According to GW (G0W0@PBE), ordered Mg0.5Hg0.5Cl2 (space group P-4m2, No. 115) (at 4 GPa) has a computed lowest direct bandgap of 4.040 eV.
According to HSE06@PBE, B2 cesium bromide (at 3 GPa) has a computed lowest direct bandgap of 5.851 eV. As measured, CsBr (CsCl type, Pm-3m) at ambient pressure has a band gap of 7.3 eV (mostly low-temperature values).